| Compound | Space group | Method | Result |
|---|---|---|---|
| monoclinic Na$_2$Zn$_2$(C$_2$O$_4$)$_3$·2H$_2$O | P2$_1$/c, No. 14 | r²SCAN+rVV10 | B$_0$ 35 GPa |
| RbFeRu2O8 | C2/m | r²SCAN+U | total magnetic moment per atom 0.00 Bohr magnetons per atom |